Crystal; Symmetry; Case; Method; net magnetization [μ_B/atom]
Fe5Mn2 (010); P-1, No. 2; 10.6 Å film; HSE12s; 3.36
Co5Ge3 (10-11); P63/mcm, No. 193; 5.6 Å film; PBEsol; 0.51